Task: estimate the PBEsol on r²SCAN geometries result for one Ru atom dissolved in the fluorosilicate dielectric (SiOF) with 7% F (q = +2, midgap Fermi level, mean over the most stable site in each supercell) (remark: not checked against measurements; the glass is a bond-switching model).
Answer: solution energy referenced to bulk Ru 7.79 eV and dissolution energy with respect to a free Ru atom 0.03 eV

Task: estimate the optB88-vdW//rev-vdW-DF2 result for MoO2Br2 adsorbed on Mo(110) with an O precoverage of 10.7 nm⁻² (lateral cell area: 1.12 nm²) (remark: the same calculation in rev-vdW-DF2 missed its lab check on clean surfaces; the layer rearranges into a higher form than its reference, and a lower one may exist; it may split as it lands; the layer has a lower arrangement that the search missed).
Answer: adsorption energy, with more negative values meaning stronger binding -2.87 eV and ΔE_ads relative to the clean surface (positive = weaker adsorption) 2.51 eV

Q: What does HSE06 on r²SCAN geometries give for a Ga atom (bonded to 4 O at 1.80 to 1.92 Å) in amorphous In-Ga-Zn oxide (In:Ga:Zn = 5:1:3) (defect-free, quenched sample 1) (remark: such values missed their lab check; a learned potential made the glass)?
A: The nuclear quadrupole coupling constant C_Q of ⁷¹Ga is -20.1 MHz.

Task: estimate the r²SCAN-D4//ωB97X-D3(BJ) result for the electron-induced dipolar dissociation of gaseous InHBr2 into H⁻ and InBr2⁺ (remark: not checked against measurements).
Answer: thermochemical onset at 0 K 9.90 eV

Task: estimate the scalar-relativistic LDA result for an isolated pair of neutral N and Ge atoms (lowest electronic state found, head-on collision, by centre-of-mass energy) (remark: not checked against measurements).
Answer: distance of closest approach r0 at E = 1000 eV 0.383 Å and distance of closest approach r0 at E = 3000 eV 0.2389 Å

Q: What does rev-vdW-DF2 give for MoI2 on Si-terminated Mo5Si3(110)?
A: The sum of net atomic Bader charges over the adsorbate is -0.42 e, the adsorbate-induced work function change, one adsorbate per 1.01 nm² is -0.51 eV and the highest harmonic vibrational frequency of the adsorbate is 220 1/cm.

Q: What does r2SCAN give for La/Nb co-substituted Pca2₁ HfO2 (La on 6.25% of cation sites, Nb on 6.25% of cation sites) (fully relaxed at zero stress, one Hf28La2Nb2O64 special quasirandom structure, uniform switching path that exchanges the polar and spacer layers) (remark: the same calculation in r2SCAN+rVV10 missed its lab check; another path to the same state is lower; real films switch at far lower fields)?
A: The Ec (intrinsic, max. path slope, forward) is 12.6 MV/cm and the intrinsic Ec from the steepest slope of the path (backward) is 13.5 MV/cm.

Task: estimate the HSE06 on r²SCAN geometries result for an H atom (neighbours In at 1.95 Å (which has 5 O); nearest O at 2.05 and 2.26 Å) with the most spin in its sphere at interstitial H (charge 0; as H on metal; nearest metals In at 1.9 Å, Ga at 2.3 Å, In at 2.5 Å, Ga at 2.9 Å and In at 3.1 Å) in In-Ga-O in the amorphous phase (In:Ga at. ratio 1:1) (remark: a learned potential made the glass; the structure isn't a minimum in HSE06; this form is never the stable one in HSE06).
Answer: ¹H a_iso 974 MHz, smallest-magnitude principal value of the ¹H hyperfine tensor 968 MHz, intermediate-magnitude principal value of the ¹H hyperfine tensor 974 MHz and ¹H HFCC (largest-magnitude principal component) 980 MHz

Q: What does r²SCAN on r²SCAN+rVV10 geometries give for an N atom (in C12H31MoN4; bonded to 2 C and Mo; N-C 1.45 to 1.46 Å, N-Mo 1.96 Å) of the adsorbed product of the step O-H* + Mo(NtBu)2(NMe2)2 → O-Mo(NtBu)(NHtBu)(NMe2)2* on silanol-terminated SiO2 (α-cristobalite, (101) face) with 4.9 single ≡Si–OH sites per nm² (0.61 nm⁻² coverage) (remark: the product may have lower forms)?
A: The net Bader charge of the nitrogen atom in the ground state is -1.20 e, the final-state Bader charge of N, including the core-hole charge is -1.16 e and the adsorbate's uptake of Bader electrons in response to core ionisation (overstates the charge transfer) is 0.10.

Task: estimate the r²SCAN+rVV10 result for charge-compensated Ba-doped tetragonal Hf0.5Zr0.5O2 (P42/nmc) with Ba on 3.12% of cation sites and vacancies on 1.56% of O sites (coherent with the (111) plane of the polar phase at +1% biaxial strain, in its own most stable orientation, one SQS supercell (Zr16Hf15BaO63)) (remark: the tetragonal cell is distorted, and is tetragonal only on average).
Answer: mass density 8.053 g/cc and effective polar phonon wavenumber 242 1/cm

Q: What does ωB97M-V//ωB97X-D3(BJ) give for the gas-phase dissociation Ru(allyl)I(CO)⁺ → RuI(CO) + allyl⁺ (remark: not checked against measurements; a ground state's spin is unsure)?
A: The ΔE of dissociation at 0 K is 3.18 eV.

Task: estimate the scalar-relativistic CCSD(T) result for an isolated pair of neutral Ag and Cd atoms (lowest electronic state found, head-on collision, by centre-of-mass energy) (remark: not checked against measurements; less sure, as one determinant describes the pair poorly).
Answer: distance of closest approach r0 at E = 100 eV 1.226 Å